Ga3InN4 (space group Amm2); MACE-MPA-0 (machine-learned potential); V/N: 12.7 Å³ per atom
In3Ga2Sb5 (space group R3m); DFT-LDA; V/N: 31.5 Å³ per atom